An O atom (neighbours Ga at 1.86 Å (which has 4 O), Zn at 1.99 Å (4 O), In at 2.14 Å (6 O); 2.71 Å from the defect) at an O vacancy (charge 0; the missing O was bonded to 3 In and 1 Zn; nearest metals In at 1.5 Å, In at 2.0 Å, In at 2.4 Å, Zn at 2.5 Å and Zn at 3.1 Å) in non-crystalline InGaZnO$_{4}$ was studied in r2SCAN ΔSCF (remark: not checked against measurements; a learned potential made the glass), where its ΔBE(O 1s) relative to the O mean in the defect-free film equals 0.11 eV.
Within PBEsol ΔSCF on HSE06 geometries, an O atom (bonded to 4 Hf at 2.11 to 2.33 Å; 6.0 Å into the amorphous HfO2 from the interface) in a stack of amorphous HfO2 on amorphous InGa3Zn2O8 (remark: atoms' shifts narrowly missed their lab check; one small model of the interface; includes this model's interface dipole) is found to have an O 1s CLS vs. mean BE inside a-InGa$_{3}$Zn$_{2}$O$_{8}$ of -0.97 eV, an initial-state contribution to the O 1s core-level shift relative to the mean line inside the amorphous InGa$_{3}$Zn$_{2}$O$_{8}$ of -0.97 eV and a final-state (relaxation) component of the O 1s chemical shift referenced to the mean peak position inside the amorphous InGa$_{3}$Zn$_{2}$O$_{8}$ of 0.00 eV.